Simulation summary

Within HSE06 on r²SCAN geometries, an O atom (bonded to 1 In, 1 Ga and 1 Zn at 1.86 to 2.19 Å) in amorphous InGaZnO_x (In/Ga/Zn molar ratio 3/1/1) (quenched structure 8, no defects) (remark: such values missed their lab check; a learned potential made the glass) is found to have an oxygen-17 quadrupolar coupling C_Q of 5.11 MHz.
Within r²SCAN, N on O's site with added H near the interface of amorphous HfO2 on amorphous In3GaZn2O8 (0.5 Å into the amorphous In3GaZn2O8 from interface 1) (remark: one site in one model; one charge is only metastable; the glass itself may hold the carrier; the passivant doesn't stay bonded at the defect; the same calculation in HSE06 missed its lab check) is found to have an E(+1/0) − E_V, with E_V of amorphous In3GaZn2O8 of -0.41 eV.
A vacancy–Si defect pair (V_{Hf}–Si_{Hf}) in HfO4Si [I4_1/amd] (lowest formation energy configuration for each q) was studied in HSE (remark: not checked against measurements), where its trace of the relaxation volume tensor for q = -2, E_F at the VBM equals 9.5 Å³, its relaxation volume ΔV_rel of the -2 charge state, Fermi energy at the conduction band edge equals 1.6 Å³, its strain derivative of the defect formation energy, dE_f/dε, for biaxial tension in the (001) plane, q = -2, E_F at the VBM equals -54 meV/%, its rate of change of the formation energy with uniaxial-stress tensile strain along [100], q = -2, Fermi energy at the valence band edge, lowest value over orientations equals -72 meV/% and its upper limit over orientations of the formation energy vs. tensile strain slope, uniaxial stress along [100], charge -2, Fermi energy at the valence band edge equals 21 meV/%.
Within r²SCAN, a Zn atom (with a share of the trapped electrons; neighbours O at 2.00, 2.08 and 2.18 Å; nearest metal Zn at 2.53 Å; 1.83 Å from the defect) at an O vacancy holding one H (charge -1; as H on metal; the missing O was bonded to 4 Zn; nearest metals Zn at 1.7 Å, Zn at 1.8 Å, Zn at 1.9 Å, Zn at 2.1 Å and Zn at 3.2 Å) in a-In-Zn-O (cation ratio In:Zn = 1:5) (remark: not checked against measurements; a learned potential made the glass; it may ionize in a larger cell; metals trap two of the electrons, and in HSE06 such forms are almost never as stable as charge +1; without the cell's charged background, about 0.2 eV higher per unit of positive charge; with the core hole its sign may differ) is found to have an initial-state chemical shift of the Zn 1s binding energy from its mean in the defect-free film of 0.49 eV and an initial-state Zn 1s core-level binding energy shift relative to the same atom in the defect-free structure of 0.39 eV.
Within LC-ωPBE-D3(BJ)/SMD//B3LYP-D4, Si–Si bond rupture in aqueous medium with HF as the etching species (silicon represented by the cluster Si(SiH3)(OH)2–SiH3) (without additional explicit water molecules, etchant 1 mol L⁻¹, direct path (no adduct)) (remark: this method missed its lab check; the change with temperature is unreliable) is found to have a log10 of the reaction rate per bond in 1/s from the Eyring equation at 80 °C with 1 M etchant of -11.3.
Within transition-state theory with Eckart tunneling on ωB97M-V//ωB97X-D3(BJ), the gas-phase protolysis Rh(EtCp)(cod) + CH3OH → Rh(CH3O)(cod) + EtCpH (EtCpH: 1-ethylcyclopentadiene, cod: 1,5-cyclooctadiene) (remark: this method missed its lab check on rates) is found to have a log10 of the ratio of reaction rate to collision rate at 100 °C in the high-pressure limit of -22.1, a log10 of the ratio of reaction rate to collision rate at 200 °C in the high-pressure limit of -18.1, a log10 of the ratio of reaction rate to collision rate at 300 °C in the high-pressure limit of -15.9 and a log10 of the ratio of reaction rate to collision rate at 400 °C in the high-pressure limit of -14.4.
Within r²SCAN, the recoil ejection of SiF from the surface of (101)-oriented α-cristobalite SiO2 with surface fluorine at an areal density of 4.9 × 10¹⁴ cm⁻² (kick 50° from the outward normal at a random open azimuth to the group SiF as a whole, which has 3 Si-O bonds to the surface and whose Si lies 1.45 Å below the highest atom, 1.63 nm² cell at 0 K) is found to have a mean Si–O anchoring bond length, pre-kick of 1.61 Å, an intra-group Si-F bond length in the unkicked structure of 1.57 Å, a net Bader charge on the group before the kick of 2.41 e, a pre-recoil Bader charge Q_B of the Si that receives the kick of 3.24 e and an avg. Bader charge (bonded O neighbors, pre-kick) of -1.62 e.
Within HSE, O vacancy near the amorphous Al2O3/amorphous SiO2 interface (at a depth of 5.2 Å in amorphous Al2O3 from interface 1) (remark: one site in one model; shallow levels aren't counted; a nearby site is lower; a lower state of another sort isn't counted; includes a wider rearrangement of the stack; a lower structure may be missing) is found to have an equilibrium trap charge state with E_F at E_v of a-Al2O3 of 2 e and a charge state of lowest formation energy at the conduction band minimum of amorphous Al2O3 of -2 e.
Within HISS, interstitial Mo in α-Al2O3 [R-3c] (net spin 2 μB at charge +2 and 1 μB at charge +1) is found to have a configuration coordinate displacement ΔQ for the +2/+1 transition of 0.99 amu^½ Å and a largest atom displacement on changing charge state, +2/+1 of 0.07 Å.
An ordered monolayer of the sulfonic acid C6H6O3S (R-SO3H → RSO3* + ½ H2, R = phenyl) on Ru(0001) (clean surface) (molecular coverage 3.97 nm⁻², 2 per periodic cell) was studied in optB88-vdW on rev-vdW-DF2 geometries (remark: not checked against measurements), where its ΔE_rxn per molecule (vs uncoated surface + gas, negative if favourable) equals -2.31 eV.
Within HSE, Au replacing Mg (Au_{Mg}) in CdMg3Te4 [P-43m] (ordered alloy) is found to have an E_ZPL (electron capture, initial charge 0) of 1.93 eV, a d_FC (electron capture, initial charge state 0) of 0.24 eV, a mean phonon energy ħω for electron capture at q = 0 of 20 meV, a lower bound on the electron–phonon coupling strength (Huang–Rhys S) for electron capture at defect charge 0 of 12.2, a classical barrier for electron capture by multiphonon emission at a center of charge 0 of 2.93 eV and an E_em (radiative e⁻ capture, initial charge 0) of 1.69 eV.
Within optB88-vdW//rev-vdW-DF2, the reaction Ni(CH2CHCH2)(Cp)* → Ni(Cp)* + CH2CHCH2* on Ni-terminated δ-Ni2Si(100) (axes b < a < c) precovered with 2.9 N(CH3)2 per nm² (slab area 1.05 × 10⁻¹⁴ cm² per cell) (remark: the same calculation in rev-vdW-DF2 missed its lab check on clean surfaces' barriers; the surface itself rearranges; the layer rearranges into a higher form than its reference, and a lower one may exist; it binds differently on the clean surface; the clean surface's value is doubtful) is found to have a transition-state energy relative to that on the clean surface, both referenced to the gas phase of 2.32 eV.
Within RPBE + harmonic transition-state theory on rescaled rev-vdW-DF2 geometries and vibrations, outward diffusion of F at the Si-terminated ZrSi2(021) surface (axes c < a < b, 1.6 F atoms/nm², from its most stable site 2.58 to 5.16 Å deep to that up to 2.58 Å deep) (remark: not checked against measurements; the saddle leads to a state with a displaced host atom) is found to have a base-10 logarithm of the rate constant in s⁻¹ at 200 °C of 9.7, a base-10 logarithm of the rate constant in s⁻¹ at 300 °C of 10.3 and a base-10 logarithm of the rate constant in s⁻¹ at 400 °C of 10.7.
Within r²SCAN+rVV10, bare hexagonal La2O3(0001) after exchange of 1.7 O/nm², each for 2 F (periodic surface cell, 1.20 nm² in area) is found to have a mean net atomic charge (Bader) before modification, surface La that gains 1 added F neighbors of 2.09 e, an avg. Bader partial charge, surface La carrying 1 added F, after modification of 2.11 e, an initial mean bond distance to back-bonded O neighbours, intact bonds, for surface La that takes up 1 added F of 2.515 Å and a final mean length of surviving La–O back bonds at surface La coordinated by 1 added F of 2.495 Å.
Si on Hf's site in HfO2 [Pca21] (charge -1, C1 symmetry, local vibrational mode: the only one, mainly a stretch of O-Si) was studied in r²SCAN (remark: may lie within the host's longitudinal optical band), where its mode kinetic energy fraction on O at 1.68 Å from the defect's Si equals 0.61 and its mode kinetic energy fraction on the defect Si equals 0.19.
A H–In defect pair (H_{i}–In_{Zn}) in zincite (OZn) (spin magnetic moments of 1 and 0 μB in charge states +1 and 0, respectively, metastable in charge state 0) was studied in r²SCAN (remark: one charge is never the lowest (negative U); the pair isn't bound at some charges; one charge would lose its carrier to a band; from an extrapolated curve; such barriers missed their lab check, and real ones can be far lower), where its electron capture barrier from Marcus theory (initial charge state +1) equals 0.20 eV and its E_b (Marcus), hole capture, q = 0 equals 0.37 eV.
Within rev-vdW-DF2, a 180°-twisted (antiparallel) MgCl2 bilayer whose stacking slides from AbC AcB to AbC BaC (stacking order: bottom → top, anions: uppercase) (remark: not checked against measurements) is found to have a lattice constant (fixed at the monolayer value) of 3.633 Å, a change in the electrostatic potential offset (upper vacuum plateau minus lower) of 18.3 mV, a switchable 2D polarization (half the absolute change in out-of-plane dipole moment per unit area) of 0.081 pC/m, a maximum interfacial shear stress between the sliding layers of 197 MPa, a monolayer 2D elastic constant C11 of 41.2 N/m and a monolayer 2D elastic constant C12 of 9.5 N/m.
An In atom (neighbours O at 2.05, 2.09, 2.14, 2.18, 2.23 and 2.26 Å; nearest metal In at 3.06 Å; 2.78 Å from the defect) at interstitial H (charge +1; as a hydroxyl; nearest metals Zn at 2.5 Å, In at 2.7 Å, In at 2.8 Å, In at 2.8 Å and In at 3.4 Å) in amorphous InGaZnO_x (In/Ga/Zn molar ratio 10/1/1) was studied in r²SCAN (remark: such values missed their lab check, which had only other elements; a learned potential made the glass), where its ¹¹⁵In NQCC (C_Q) equals 223 MHz and its quadrupolar asymmetry equals 0.44.
Cu grown by thermal ALD on Cu(111) from Cu(hfac)(COD)/H2 (doses: 10 Pa for 2 s then 100 Pa for 10 s, with 5 s purges, cod: 1,5-cyclooctadiene, hfac: hexafluoroacetylacetonate) was studied in a mean-field microkinetic model on rev-vdW-DF2 (worse than guessing on published processes) (remark: this model missed its lab check; the precursor already loosens a ligand as it lands; the model has no sink for the precursor's carbon, so any that stays limits growth; self-limited growth, with solid C favoured; not yet steady), where its net Cu growth per cycle at 200 °C equals 0.84 atoms/nm².
Within r²SCAN, a vacancy–F defect pair (V_{Ga}–F_{O}) in β-Ga2O3 [C2/m] (Ga site with 4 O neighbours at a mean 1.84 Å and O site with 3 Ga neighbours at a mean 1.91 Å, magnetic moment 2 μ_B at q = 0 and 1 μ_B at q = -1) (remark: the host also self-traps holes; from an extrapolated curve; such barriers missed their lab check, and real ones can be far lower) is found to have a height of the crossing point above the initial-state minimum in the configuration coordinate diagram, hole capture at q = -1 of 0.02 eV and an E_b (Marcus), hole capture, q = -1 of 0.05 eV.
The O atom (of those within 4 Å) whose 1s level changes most at an O vacancy holding one H (charge -1; with two electrons trapped on metals) in amorphous InGaZnO_x (In/Ga/Zn molar ratio 2/3/1) was studied in LAK ΔSCF on r²SCAN geometries (remark: not checked against measurements; a learned potential made the glass; without the cell's charged background, about 0.2 eV higher per unit of positive charge; some sites may ionize in a larger cell; some sites aren't minima in HSE06; some sites include a lasting rearrangement of the glass; most sites are probably less stable than at charge +1), where its average O 1s BE shift for the 3 sites with 1 In and 2 Ga nearest neighbors (vs. the O mean in the defect-free film) equals -0.39 eV and its O 1s ⟨ΔE_b⟩ over the 3 sites with bonds to 1 In, 1 Ga and 1 Zn (zero at the mean O binding energy of the film without defects) equals -0.37 eV.
Within r²SCAN, V_O near the orthorhombic Hf0.5Zr0.5O2(100)/amorphous Al2O3 interface (site 5.9 Å inside orthorhombic Hf0.5Zr0.5O2, counted from interface 1, coordinated to 1 Hf and 2 Zr) (remark: one site in one model; the same calculation in HSE06 missed its lab check) is found to have an effective correlation energy U_eff at charge state 0 of 0.87 eV and an effective correlation energy U_eff at charge state -1 of -0.04 eV.
Be migration by the vacancy mechanism in MoC [P-6m2] (on C's site, paired with a vacancy of C, rich limits set by the pure elements or spontaneous vacancies, ignoring other compounds) was studied in r²SCAN (remark: this method missed its lab check; diffusion in real samples may be far faster), where its E_a for diffusion, equilibrium c_v, Mo-rich equals 3.76 eV and its E_a for diffusion, equilibrium c_v, C-rich equals 4.19 eV.
Within r²SCAN molecular dynamics, one impact of a neutral 25 eV Ar atom on initially bare TiN(100), after adding 8.4 Cl per nm² (normal incidence, aimed 0.1 Å from the highest atom (Cl), path passing 0.10 Å from Cl 2.2 Å above the top and 0.10 Å from Ti at the top, slab at 0 K, depth below the host's highest atom (negative above)) (remark: one trajectory, not a mean) is found to have an instantaneous separation r between the projectile and its nearest neighbour at 62.6 fs of 3.02 Å, an instantaneous separation r between the projectile and its nearest neighbour at 85.7 fs of 3.28 Å, an instantaneous separation r between the projectile and its nearest neighbour at 108.1 fs of 3.50 Å and an instantaneous separation r between the projectile and its nearest neighbour at 129.8 fs of 3.80 Å.
The (1 1 1) face of NZr [Fm-3m] (relaxed 1×1 slab with N and Zr terminations, thickness 15.9 Å, interlayer spacing at the cut 1.32 Å, N-terminated side, Zr at a depth of 0.76 Å from the outermost atom) was studied in r²SCAN (remark: r2SCAN probably overstates the clean faces' magnetism), where its outward displacement from the ideal bulk position equals 0.24 Å, its in-plane displacement from the bulk position equals 0.00 Å, its Bader charge equals 2.27 e, its closest Zr-N contact equals 2.021 Å and its local magnetic moment equals 0.00 μ_B.
Within r²SCAN, an O atom (bonded to 2 In and 2 Zn; 3.13 Å from the defect) at an O vacancy holding two H (charge 0; as two H on metals; the missing O was bonded to 4 In; nearest metals In at 1.9 Å, In at 2.1 Å, In at 2.4 Å, In at 2.6 Å and In at 3.4 Å) in amorphous In-Zn oxide (In:Zn = 2:1) (remark: such values missed their lab check; a learned potential made the glass) is found to have an oxygen-17 quadrupolar coupling C_Q of 2.25 MHz and a quadrupolar asymmetry of 0.70.
A vacancy–Be defect pair (V_{N}–Be_{Al}) in 2H-AlN (M_tot = 0 μ_B at q = 0, M_tot = 1 μ_B at q = -1) was studied in DD-r²SCAN (remark: such values missed their lab check), where its vertical photoluminescence energy for electron capture at charge 0 equals 0.18 eV, its vertical absorption energy for exciting an electron from the defect at charge -1 to the conduction band equals 1.91 eV, its vertical emission energy for radiative capture of a hole by the defect in charge state -1 equals 4.74 eV and its vertical hole photoionization energy of the defect in charge state 0 equals 6.47 eV.
O_i defect in amorphous In-Zn oxide, cation ratio In:Zn = 1:1 (at a site where it rests at charge 0 as a peroxide ion, with O bonded to Zn at 1.99 Å, Zn at 2.16 Å, In at 2.21 Å, and O bonded to Zn at 2.12 Å, Zn at 2.19 Å, In at 2.30 Å) was studied in HSE06 (relaxed in HSE06) (remark: a learned potential made the glass; not checked against measurements, and a related check on crystals missed; one site in one model; includes a lasting rearrangement of the glass), where its charge-state transition level (0/-1) under the CBM equals 0.40 eV, its charge-state transition level (-1/-2) under the CBM equals 1.06 eV, its charge-state transition level (0/-2) referenced to the VBM equals 1.39 eV and its charge-state transition level (-1/-2) referenced to the VBM equals 1.06 eV.
The etch step H(g) → H (on its neighbour C), with the surface's C-C parted (the first reaction of H• near the C-C back bond of (*C)2(*CF)CF) on diamond(100)-(2×1), with one F on each dimer atom (1.01 nm² cell) was studied in r²SCAN+rVV10, where its C-H separation at the saddle point (bond formed in the reaction) equals 1.42 Å and its ω_imag at the TS, lower bound on its absolute value equals 1021 cm^-1.
Within harmonic transition-state theory on r²SCAN+rVV10//rev-vdW-DF2, OC(O)CFO(ads) → CFO(ads) + CO2(ads) on Ir(100) (remark: the same calculation in rev-vdW-DF2 missed its lab check on barriers) is found to have a decadic logarithm of the forward rate coefficient in s⁻¹ at 200 °C of 6.9, a decadic logarithm of the forward rate coefficient in s⁻¹ at 300 °C of 7.8, a decadic logarithm of the forward rate coefficient in s⁻¹ at 400 °C of 8.5 and a log10 of the reverse rate coefficient in s⁻¹ per surface site at 300 °C, for unit coverages of the reacting species of -1.4.
O interstitial close to the Si(001)/Si2N2O interface (distance to interface 1 = 4.4 Å, in a-Si2N2O, CN(Si) = 2 at q = 0, CN(Si) = 3 at q = -2) was studied in TASK (remark: one site in one model; one charge is only metastable; includes a wider rearrangement of the stack; not converged with the cell's size; the same calculation in HSE06 missed its lab check), where its E(0/-2) − E_V, with E_V of Si equals 1.05 eV.
Within HSE06 on r²SCAN geometries, an O atom (bonded to 1 Ga and 3 Zn; 3.94 Å from the defect) at an O vacancy holding two H (charge +2; as one H on metal and a hydroxyl; the missing O was bonded to 1 Ga and 3 Zn; nearest metals Ga at 1.7 Å, Zn at 2.3 Å, Zn at 2.8 Å, Zn at 3.0 Å and Zn at 3.4 Å) in a-Ga-Zn-O (cation ratio Ga:Zn = 1:2) (remark: such values missed their lab check; a learned potential made the glass) is found to have an oxygen-17 quadrupolar coupling C_Q of 2.79 MHz.